Simulation summary

Q: What does rev-vdW-DF2//r²SCAN+rVV10 give for SiI$_{4}$ on α-quartz SiO$_{2}$(0001) with 9.7 geminal silanols per nm² (coverage 0.70 per nm², intact) (remark: the same calculation in r2SCAN+rVV10 missed its lab check)?
A: The adsorption energy, negative when adsorption is favourable is -0.45 eV.

Q: What does HSE06-D3//r²SCAN+rVV10 give for RuCp2 adsorbed on Si(110), with one H on each top Si atom (coverage 0.80 per nm², intact) (remark: not checked against measurements)?
A: The adsorption energy, negative when adsorption is favourable is -0.50 eV.

Task: estimate the r²SCAN+rVV10 result for atomic F adsorbed on fluorinated α-Al2O3(0001), with 15.3 bridging F per nm² (coverage 0.73 per nm²) (remark: not checked against measurements; the gap nearly closes, so it's sensitive to the cell and method; a bond of the surface opens).
Answer: adsorption energy, negative when adsorption is favourable -0.91 eV and E$_{ad}$ referenced to 0.5 F$_{2}$ -0.05 eV

Task: estimate the r²SCAN+rVV10 result for SiMe3(OMe) adsorbed on hydroxylated monoclinic HfO2(-111), with 2.3 terminal OH and 2.3 bridging OH per nm² (coverage 0.76 per nm², intact) (remark: not checked against measurements; at best metastable, as a reacted form is lower in r2SCAN+rVV10).
Answer: adsorption energy, negative when adsorption is favourable -1.37 eV

Task: estimate the r²SCAN+rVV10 result for PhSH adsorbed on bare Mo(110) (coverage 0.89 per nm², intact) (remark: this method missed its lab check; at best metastable, as a reacted form is lower in r2SCAN+rVV10).
Answer: adsorption energy, negative when adsorption is favourable -3.80 eV